| compound | space group | theory | bandgap calculated with spin–orbit coupling (SOC) [eV] |
|---|---|---|---|
| BiPd₂Pt | P4/mmm | r2SCAN meta-GGA | 0.00 |
| Bi₂CaO₅ | Cmcm | HSE06 hybrid DFT | 0.00 |
| Co₉HfLa₂ | R3̄m | r2SCAN meta-GGA | 0.00 |
| Hf₁₁Ni₄Zn₉ | Cmmm | r2SCAN meta-GGA | 0.00 |
| Ir₇Nb | Fm3̄m | r2SCAN meta-GGA | 0.00 |
| Hf₂Te | C2/m | r2SCAN meta-GGA | 0.00 |
| PtY₂Zn | Amm2 | r2SCAN meta-GGA | 0.00 |
| BiRhTe | Pmn2₁ | HSE06 hybrid DFT | 0.00 |